First-principles data

Compound	System	Functional	Remark	Result
HO₂⁻ attack on the Ti-N bond of Ti(OH)₃-NHTi(OH)₃ in water, with the O-O bond of HO₂⁻ kept intact (cluster model of an oxidised Ti nitride surface)	plus 3 explicit H2O, etchant conc. 1 M, route beginning with attachment of the incoming group to the metal	r2SCAN-D4/SMD//B3LYP-D4	this method missed its lab check; includes the metal's uptake of water; the metal may hold too few waters; forms with a further bridge, which can be much lower, were left out	relative Gibbs energy of TS4 (Ti-N bond breaking, 25 °C, separated reactants set to zero) -100.3 kJ mol⁻¹; relative free energy of the product complex (PC) at 25 °C, with the sum of the isolated reactants set to zero -181.4 kJ mol⁻¹
3-atom tin cluster adsorbed on the α-cristobalite SiO₂(101) surface bearing 2.4 trimethylsiloxy and 2.4 OH groups per nm²	non-reacted adsorption configuration	r2SCAN+rVV10	this method missed its lab check; may include a change of the surface itself; an atom lies within the surface; the flat form isn't level	energy of the heaped or upright form relative to the flat-lying form -0.07 eV
diamond (C)	Al–O defect pair (Al_C–O_C), charge -2, spin 1/2, about C1 symmetry, nucleus: Al with 1 O at 1.64 Å and 4 C at 1.81 to 2.21 Å, part of the defect, 2.5 Å from the atom with the most spin	DFT-HSE06	-	aluminum-27 nuclear quadrupole coupling eQV_zz/h -14.3 MHz; quadrupolar asymmetry parameter ηQ 0.41; site spin magnetisation (Voronoi-cell integration) 0.008 electrons; Ns↑ − Ns↓ in the atom's PAW sphere -0.001 electrons; net p-electron spin within the atom's projector augmented-wave sphere -0.001 electrons; d-projected spin magnetization within the atom's PAW sphere 0.002 electrons
borophosphosilicate glass with three B and two P to 14 Si (modelled as Si28B6P4O75)	reaction P-O + HBr → P-Br + H-O of one molecule with one P-O bond, at one 1.56 Å bond picked for a low transition state, with the attacked P bonded to 4 O, and the leaving O to 1 B and 1 P at an angle of 110° to the bond	r2SCAN+rVV10	the glass is a bond-switching model; other bonds change too; includes a lasting rearrangement of the glass	ΔE_ZPE for the reaction (starting from the free gas and the empty glass) 0.15 eV